DFT results

With TM, we obtain for NiPdFePt (P2/m) (remark: doubtful: it includes the strain energy of another functional's geometry) a heat of formation of -0.1 eV atom⁻¹.

With SG4, we obtain for Al2Ag2La (I4/mmm) a heat of formation of -0.4 eV atom⁻¹.

Calculations on GaZn2Co3 (P-3m1) with PET-OMat-S (machine-learned potential) yield a lowest zone-center optical phonon frequency (negative if imaginary) of 133.4 cm⁻¹.

Calculations on Na2CN2 (C2/m) with r²SCAN yield a reciprocal of the direction-averaged inverse hole effective mass of 2.526 m0.

With Tersoff (force field), we obtain for Ge3Si (C2/m) a V/N of 22 A^3/atom.

Calculations on CdLaCsSe3 (Cmcm) with PET-OMat-S (machine-learned potential) yield a Hill shear modulus of 9.27 GPa, an isotropic Young's modulus in the Voigt–Reuss–Hill (VRH) scheme of 23.93 GPa, a Poisson's ratio from the Hill-averaged bulk and shear moduli of 0.291, a longitudinal wave speed cL in a polycrystal of 2.548 km/s, a transverse wave speed cT in a polycrystalline solid of 1.384 km/s and a θD from the mean sound velocity of 139.8 K.

With HSE06, we obtain for Mg3Sr3SeTeS4 (C2) a V/N of 24 A^3/atom.

With PET-OMat-S (machine-learned potential), we obtain for BAl3Sb2As2 (Cmm2) (remark: without LO-TO splitting) a highest optical phonon frequency at Γ of 508 cm⁻¹.

With r²SCAN, we obtain for Sn4GeSiC2 (Pm) (P = 8 GPa) a V/N of 20 A^3/atom.

With PBEsol, we obtain for SnPt5Sb (P4/mmm) (P = 12 GPa) a V/N of 16 A^3/atom.

With SG4, we obtain for Al4ZnAs4Te (R3m) a CBM effective mass of 0.33 m0.

Calculations on Pd3CoSr2Ge4 (P-4m2) with PET-OMat-S (machine-learned potential) yield a heat of formation of -0.6 eV atom⁻¹.

With PET-OMat-S (machine-learned potential), we obtain for Zn3Pt2La (P6/mmm) a second-order elastic constant C44 of 37.78 GPa, a Poisson's ratio from the Hill-averaged bulk and shear moduli of 0.324, a longitudinal wave speed cL in a polycrystal of 3.839 km/s, a transverse wave speed cT in a polycrystalline solid of 1.958 km/s and a θD from the mean sound velocity of 246.6 K.

With PBEsol, we obtain for RbBaAs (P-62m) (on the lattice of KBaAs) a bulk modulus B of 32 GPa.

With SevenNet-l3i5 (machine-learned potential), we obtain for Sn7Ge7Si2 (P3m1) a lowest zone-center optical phonon frequency (negative if imaginary) of 19.08 cm⁻¹.

Calculations on GaTa2C MAX phase (-2% (0001) biaxial strain) with LDA yield an average DOS within approximately ±0.2 eV of the Fermi level of 0.363 states/eV per atom.

Calculations on Pt5NiCr2 (I4/mmm) with PBEsol yield a net spin moment of 0.6 μ_B/atom.

With LC-ωPBE, we obtain for CrGe2 (P6222) a theoretical minimum direct band gap of 5.368 eV.

Calculations on Nb3TiCN3 (P3m1) (+0.8% (0001) biaxial strain) with OFR2 yield a V/N of 11 A^3/atom.

With LDA, we obtain for AlIrTiCa (P4/nmm) (-0.5% (110) biaxial strain) (remark: doubtful: the average over energy may be far from the value at the Fermi level itself, and can even change the other way) an average DOS within approximately ±0.2 eV of the Fermi level of 0.337 states/eV per atom.

Calculations on tetragonal GaAgS2 (+1.6% (110) biaxial strain) with SCAN+rVV10 yield a theoretical bandgap of 1.4 eV. As measured, unstrained GaAgS2 (chalcopyrite, I-42d) has a band gap of 2.6 eV (direct, approximate).

With PBEsol, we obtain for Ir2Co3PtFe2 (Pmmm) a mass density of 14.95 g/cm^3, an average nearest-neighbor distance of 2.532 Å, a unit-cell parameter a of 3.667 Å, a cell length b of 3.701 Å, a c-axis lattice parameter of 7.106 Å and an average Co-site bond length (12 nearest neighbors) of 2.566 Å.

Calculations on NiAu8In5 (Amm2) with SOGGA yield a V/N of 18 A^3/atom.

With r²SCAN, we obtain for Fe3Cr5Mn3Si5 (R3m) (+1.5% (0001) biaxial strain) (remark: doubtful) a unit-cell parameter a of 8.233 Å, a c-axis lattice parameter of 10.04 Å, a mass density of 6.196 g/cm^3, an average nearest-neighbor distance of 2.460 Å, a smallest first-neighbour distance of silicon of 2.394 Å and a longest Si bond length in the first coordination shell of 2.964 Å.